| Compound | Case | Theory | Remark | Reaction energy from separated reactants to separated products [eV] |
|---|---|---|---|---|
| silicon dangling bond with one germanium and two silicon neighbors close to the interface of nitrided SiO2 on Si0.75Ge0.25(110) coherently strained to silicon | 0.6 Å into the Si0.75Ge0.25 from interface 1, total charge 0, reaction: Si• + H2 → Si-H + H | DFT-HSE06 | one path at one site in one model; an end point may not be fully relaxed; this method missed its lab check | 1.10 |
| unsaturated As bond with As, Ga and In back-bonds, one each, near the interface of Al2O3 on As-terminated In0.5Ga0.5As(001) | 1.4 Å into the In0.5Ga0.5As from interface 2, the lower As-terminated (001) face of In0.5Ga0.5As against Al2O3, total charge 0, reaction: As• + HCl → As-Cl + H | DFT-r2SCAN | one path at one site in one model; not checked against measurements | 1.85 |
| dangling bond on a germanium atom with two Ge and one O nearest neighbors, in the vicinity of the GeO2/Ge(001) interface | 0.9 Å into the Ge from interface 1, total charge 0, reaction: Ge• + H2 → Ge-H + H | DFT-HSE06 | one path at one site in one model; not checked against measurements | 1.58 |
| dangling bond on an N atom bonded to two Ga and one Al, near Si3N4/polar-Al0.25Ga0.75N interfaces | 0.9 Å into the Al0.25Ga0.75N from interface 2, the N face, (000-1), of Al0.25Ga0.75N against Si3N4, total charge 0, reaction: N• + H2 → N-H + H | RPBE | one path at one site in one model; not checked against measurements | 0.00 |
| Si dangling bond back-bonded to three Si atoms near the HfO2/Si(001) interface | 0.7 Å into the Si from interface 2, the lower (001) face of Si against HfO2, total charge 0, reaction: Si• + HF → Si-F + H | LC-ωPBE | one path at one site in one model; not checked against measurements | -0.36 |
| near-interface trivalent silicon (two Si back bonds, one O back bond), Hf0.5Zr0.5O2/SiO2 bilayer on Si(001) | 0.6 Å into the Si from interface 1, the upper (001) face of Si against SiO2, total charge 0, reaction: Si• + H2 → Si-H + H | r²SCAN+rVV10 | one path at one site in one model; the same calculation in HSE06 missed its lab check | 1.09 |
| threefold-coordinated Si atom (C_3≡Si•) near the interface of SiO2 on polar 4H-SiC faces | 0.8 Å into the 4H-SiC from interface 1, the Si face, (0001), of 4H-SiC against SiO2, total charge 0, reaction: Si• + H2 → Si-H + H | DFT-HSE06 | one path at one site in one model; this method missed its lab check | 0.91 |
| HfO2/SiO2 stack on Si(110) | Si dangling bond (backed by three Si, a centre of the Pb family) near the interface, 0.8 Å into the Si from interface 4, the lower (110) face of Si against SiO2, total charge 0, reaction: Si• + H2 → Si-H + H | RPBE | one path at one site in one model; the same calculation in HSE06 missed its lab check | 1.39 |
| a Ge dangling bond (backed by two Ge and one O) near the interface of HfO2 on Ge(001) | 0.4 Å into the Ge from interface 2, the lower (001) face of Ge against HfO2, total charge 0, reaction: Ge-H + HF → Ge-F + H2 | HISS | one path at one site in one model; an end point may not be fully relaxed; may include a change elsewhere in the stack; not checked against measurements | 0.11 |
| a Si dangling bond (backed by three C) near the interface of Al2O3 on 4H-SiC(0001) | 0.8 Å into the 4H-SiC from interface 1, the Si face, (0001), of 4H-SiC against Al2O3, total charge 0, reaction: Si• + HCl → Si-Cl + H | r²SCAN+rVV10 | one path at one site in one model; not checked against measurements | -0.09 |